Computed values

BEEF-vdW run on ordered TaSi0.5Ge1.5 (Amm2, #38) (remark: doubtful: it includes the strain energy of another functional's geometry) finished: ΔE_f = -0.16 eV per atom
optPBE-vdW run on LaCePt8 (P4/mmm, #123), 1/1 superlattice finished: ΔE_f = -0.60 eV per atom
LDA run on RbKNb2O6 (Amm2), 1 + 1 superlattice (remark: doubtful: it includes the strain energy of another functional's geometry) finished: ΔE_f = -2.89 eV per atom
PET-MAD-S 1.6 (machine-learned potential) run on Hf2V4AsP (C2/m), 2 + 2 superlattice finished: ΔE_f = -0.70 eV per atom
MS2 run on Nb2WAl (P4/mmm, #123) (remark: doubtful: it includes the strain energy of another functional's geometry) finished: ΔE_f = -0.12 eV per atom
SOGGA run on Nb2Cr3Co (R-3m) (remark: doubtful: it includes the strain energy of another functional's geometry) finished: ΔE_f = -0.06 eV per atom
PBEsol run on Sc3Bi2Te (P-3m1, #164) finished: ΔE_f = -0.89 eV per atom
r2SCAN run on Ca2Pt2Cd (Immm, #71) finished: ΔE_f = -0.89 eV per atom
LDA run on Rh6IrPt (P4/nmm, #129), 2/2 superlattice (remark: doubtful: it includes the strain energy of another functional's geometry) finished: ΔE_f = 0.00 eV per atom
revTPSS run on RbKH2S2O6 (P1), 1 + 1 superlattice (remark: doubtful: it includes the strain energy of another functional's geometry) finished: ΔE_f = -1.35 eV per atom
SCAN run on HfTaMn2 (P4/mmm, #123) (remark: doubtful: it includes the strain energy of another functional's geometry) finished: ΔE_f = -0.15 eV per atom
MACE-MPA-0 (machine-learned potential) run on TiNbC (P3m1), 1 + 1 superlattice finished: ΔE_f = -0.62 eV per atom
OFR2 run on Cu5Sn (R32) (remark: doubtful: it includes the strain energy of another functional's geometry) finished: ΔE_f = 0.04 eV per atom
PBEsol run on B2AsP (Pmc21) finished: ΔE_f = -0.21 eV per atom
optB88-vdW run on TaWS4 (R3m, #160), 1/1 superlattice (remark: doubtful: it includes the strain energy of another functional's geometry) finished: ΔE_f = -1.09 eV per atom
LDA run on CsCl-type PdAl finished: ΔE_f = -0.92 eV per atom; vs expt.: PdAl (phase not stated): formation enthalpy = -180 kJ/mol